compound	space group	system	method	remark	result
Sn2STe	R-3m	on the lattice of Pb2STe	GGA-PBEsol	without LO-TO splitting	highest optical phonon frequency at Γ 193 1/cm
InYAgNaI6	R3	-	HSE	-	m_h* (harmonic average over directions) 1.692 m_e; mixing enthalpy with respect to R3 Na2YInI6 and R3 Ag2YInI6 0.080 meV atom⁻¹
MoN	Pm-3m	-	r²SCAN	-	electron-phonon coupling constant λ 0.795; electronic mean free path at T = 300 K 5.737 nm
WSc5YO12	P1	-	r²SCAN	doubtful	m_h* (harmonic average over directions) 1.295 m_e